crystal; case; method; remark; result
amorphous Si40O70 (SiOₓ, x = 1.75); reaction Si-Si + HCl → Si-Cl + H-Si of one molecule with one Si-Si bond, one typical site, d(Si–Si) = 2.38 Å, attacked Si bound to 3 O + 1 Si, leaving Si to 3 O + 1 Si, ∠(attacked–leaving–neighbor) = 107°, 108°, 118°; rev-vdW-DF2 on r²SCAN+rVV10 geometries; "barely checked against measurements; the glass is a bond-switching model; other bonds change too; probably about 0.2 eV too low, to judge by coupled cluster on molecules"; "barrier height ΔE‡ relative to the infinitely separated molecule and glass 1.59 eV; activation barrier ΔE‡ referenced to the molecule's most stable precursor state at the bond 1.60 eV"
clean InAs(001)(2×4)-β2; reaction H2O(g) → OH* + H* (dissociative adsorption) at the two atoms of one dimer (bare As and bare As), dimer in the top layer, surface cell of 2.96 nm²; rev-vdW-DF2//r²SCAN+rVV10; "r2SCAN+rVV10 missed its lab check on barriers; a higher saddle may lie on the way"; "TS energy vs. separated reactants 1.71 eV; E_a,rev 0.63 eV"
clean InN(0001) with a 2×2 In-adatom reconstruction; "reaction N2H4(g) → N2H3* + H* (dissociative adsorption; N2H3 goes to the In rest atom and H to the In adatom) at an adatom and the nearest rest atom (bare In and bare In), 1.30 nm² slab cell"; HSE06-D3(BJ)//r²SCAN+rVV10; "r2SCAN+rVV10 missed its lab check on barriers; its electronic state is in doubt"; "TS energy vs. separated reactants -0.20 eV; E_a,rev 0.95 eV"
β-Si3N4(0001) with respective NH2 and NH surface densities of 6.0 and 6.0 nm⁻²; "reaction N-AlEt2* + NH3 + NH3 → N-AlEt(NH2)* + C2H6 + NH3 (co-reactant's ligand exchange; following N-H* + AlEt3 → N-AlEt2* + C2H6; the grafted Al is bonded to one N and two NH2 of the surface), periodic cell with a 1.50 nm² cross section"; RPBE//r²SCAN+rVV10; r2SCAN+rVV10 missed its lab check on barriers; "energy of the transition state with respect to the infinitely separated reactants 0.30 eV; reverse barrier from the adsorbed products 1.48 eV"
Si(111) with one H bonded to every outermost Si atom; "etch step (*Si)SiBr3 + Br(g) → *Si• + SiBr4(g) (Br• breaking the last Si-Si back bond; once the site has reacted with 2 HBr), lateral cell area of 1.15 nm²"; r²SCAN+rVV10; "this method missed its lab check on barriers; semilocal DFT tends to lower or remove radicals' barriers; the path was followed in a higher electronic state; without the halogen atom's spin-orbit coupling"; E_TS relative to the separated reactants 0.22 eV
GeS2 in non-crystalline form; reaction Ge-S + NH3 → Ge-NH2 + H-S of one molecule with one Ge-S bond, single site chosen for a low-energy product: bond length 2.42 Å, Ge under attack with 2 S neighbors, departing S with 2 Ge neighbors and a bond angle of 89°; PBE0-D3(BJ) on r²SCAN+rVV10 geometries; "barely checked against measurements; a learned potential made the glass; probably about 0.2 eV too low, to judge by coupled cluster on molecules; the highest of 2 saddles; includes a lasting rearrangement of the glass"; barrier height ΔE‡ relative to the infinitely separated molecule and glass 0.29 eV
porous organosilicate glass (SiCOH) with a CH3:Si ratio of 2:3 (Si27C18O45H54 model); reaction Si-CH3 + HBr → Si-Br + CH4 of one molecule with one Si-CH3 bond, mean value for 3 representative bonds; rev-vdW-DF2 on r²SCAN+rVV10 geometries; "barely checked against measurements; the glass is a bond-switching model; probably about 0.2 eV too low, to judge by coupled cluster on molecules"; "barrier height ΔE‡ relative to the infinitely separated molecule and glass 1.53 eV; activation barrier ΔE‡ referenced to the molecule's most stable precursor state at the bond 1.90 eV"
CaMgSi2O6 in non-crystalline form; reaction Si-O + HF → Si-F + H-O of one molecule with one Si-O bond, lowest value found among bonds of this type; rev-vdW-DF2 on r²SCAN+rVV10 geometries; "barely checked against measurements; a learned potential made the glass; probably about 0.2 eV too low, to judge by coupled cluster on molecules; the search is unsure in glasses with a metal; the molecule may have easier ways to react; the attacked bond doesn't fully break"; barrier height ΔE‡ relative to the infinitely separated molecule and glass -0.32 eV
GeO2 in non-crystalline form; reaction Ge-O + CH3OH → Ge-OCH3 + H-O of one molecule with one Ge-O bond, site selected as typical, Ge–O distance 1.74 Å, first shell of 4 O for the attacked Ge and 2 Ge for the leaving O, Ge–O–Ge = 126°; r²SCAN+rVV10; "barely checked against measurements; a learned potential made the glass; probably about 0.2 eV too low, to judge by coupled cluster on molecules; the highest of 2 saddles"; barrier height ΔE‡ relative to the infinitely separated molecule and glass 0.79 eV
GeSe2 in non-crystalline form; reaction Se-Se + H2S → Se-SH + H-Se of one molecule with one Se-Se bond, mean value for 3 representative bonds; PBE0-D3(BJ) on r²SCAN+rVV10 geometries; "barely checked against measurements; a learned potential made the glass; probably about 0.2 eV too low, to judge by coupled cluster on molecules; many such bonds gave no path; a higher saddle may lie on the way; at some sites a higher saddle may lie on the way"; "barrier height ΔE‡ relative to the infinitely separated molecule and glass 1.51 eV; activation barrier ΔE‡ referenced to the molecule's most stable precursor state at the bond 1.90 eV"
phosphosilicate glass with one P to eight Si (modelled as Si32P4O74); reaction P=O + HCl → P(Cl)-OH of one molecule with one P=O bond, at one 1.45 Å bond picked as typical, with the attacked P bonded to O at 1.45, O at 1.55, O at 1.55 and O at 1.59 Å, and the double bond's O to 1 P; rev-vdW-DF2 on r²SCAN+rVV10 geometries; "barely checked against measurements; the glass is a bond-switching model; probably about 0.2 eV too low, to judge by coupled cluster on molecules"; "barrier height ΔE‡ relative to the infinitely separated molecule and glass 1.19 eV; activation barrier ΔE‡ referenced to the molecule's most stable precursor state at the bond 1.40 eV"
α-quartz SiO2 (10-10) slab, vicinal silanol coverage 7.6 nm⁻²; "etch step (*O)2SiF2 + HF(g) + NH3(g) → (*O)SiF3 + *OH + NH3(g) (HF breaking the Si-O back bond, with NH3 as the proton's relay; once the site has reacted with 1 HF), periodic slab with a lateral area of 1.31 nm²"; RPBE//r²SCAN+rVV10; "r2SCAN+rVV10 missed its lab check on barriers; a lower path may exist"; "E_TS (relative to separated reactants) 0.19 eV; reverse barrier from the adsorbed products 0.15 eV"
hydroxylated m-HfO2(-111) (2.3 terminal OH nm⁻², 2.3 bridging OH nm⁻²); reaction Co(CO)3(NO) → Co(CO)2(NO)* + CO (neutral ligand's displacement), 1.31 nm² slab cell; RPBE//r²SCAN+rVV10; "not checked against measurements; a higher saddle may lie on the way"; "TS energy vs. separated reactants 1.80 eV; reverse barrier from the adsorbed products 0.14 eV"
Si40C44H60 model of a-SiC:H at 42 at% H; reaction Si-H + CH3OH → Si-OCH3 + H2 of one molecule with one Si-H bond, typical Si–H bond of 1.48 Å, attacked Si: 1 H, 1 C, 2 Si, leaving H: 1 Si; r²SCAN+rVV10; "barely checked against measurements; the glass is a bond-switching model; probably about 0.2 eV too low, to judge by coupled cluster on molecules"; "barrier height ΔE‡ relative to the infinitely separated molecule and glass 2.56 eV; activation barrier ΔE‡ referenced to the molecule's most stable precursor state at the bond 2.50 eV"
amorphous WO3; reaction W-O + H2 → W-H + H-O of one molecule with one W-O bond, mean over 3 typical bonds; r²SCAN on r²SCAN+rVV10 geometries; "barely checked against measurements; a learned potential made the glass; its cells are open ones, with large voids; probably about 0.2 eV too low, to judge by coupled cluster on molecules; the search is unsure in glasses with a metal; reducing the cations instead may be far more favourable; at some sites the attacked bond doesn't fully break"; barrier height ΔE‡ relative to the infinitely separated molecule and glass 1.81 eV
ZnSnO3 in non-crystalline form; reaction Zn-O + NH3 → Zn-NH2 + H-O of one molecule with one Zn-O bond, lowest value found among bonds of this type; r²SCAN on r²SCAN+rVV10 geometries; "barely checked against measurements; a learned potential made the glass; probably about 0.2 eV too low, to judge by coupled cluster on molecules; the search is unsure in glasses with a metal; the energy may include a settling of the glass; a higher saddle may lie on the way"; barrier height ΔE‡ relative to the infinitely separated molecule and glass 0.99 eV